Calculated properties

With hybrid DFT (HSE06), we obtain for Tl2AgPaS4 (space group P2/m) a calculated band gap of 1.41 eV.
Calculations on Sr$_3$ZnGe$_2$O$_8$ (space group No. 164) with DFT (r2SCAN) yield a mean electron mass of 0.37 m_e.
With r2SCAN+rVV10, we obtain for Rb$_3$Ag$_2$CaBr$_9$ (space group No. 164) a mean Bader basin volume (Rb) of 31.0 Å³, a mean Bader basin volume (Ag) of 16.7 Å³, a mean Bader basin volume (Ca) of 12.9 Å³ and a mean Bader basin volume (Br) of 38.0 Å³.
Calculations on SrLa$_2$Se$_4$ (space group No. 62) with r2SCAN+rVV10 yield a distance to the next valence band of 0.00 eV.
Calculations on BaRhH$_3$ (space group No. 20) with DFT (r2SCAN) yield a distance to the next valence band of 0.00 eV.
Calculations on La$_4$SnPS$_2$ (space group No. 10) with r2SCAN+rVV10 yield a mean Bader basin volume (La) of 23.4 Å³, a mean Bader basin volume (Sn) of 40.1 Å³, a mean Bader basin volume (P) of 33.5 Å³ and a mean Bader basin volume (S) of 30.3 Å³.
With r2SCAN+U, we obtain for CrNb$_2$O$_6$ (space group No. 12) a mean Bader basin volume (Cr) of 10.6 Å³, a mean Bader basin volume (Nb) of 9.5 Å³ and a mean Bader basin volume (O) of 13.8 Å³.
With DFT (r2SCAN), we obtain for Ti$_6$CoN (space group No. 2) a volume of 14.5 Å³/atom.